When a Pt dopant on a Cu site (site 3 of 4) in trigonal Ag3Cu4Al3 (space group No. 156) (6.25% Pt doping) is calculated with DFT (PBEsol) (remark: doubtful: the k-mesh, or the interpolation on it, may be too coarse), the DOS within ~0.4 eV of EF is 0.247 states/eV per atom.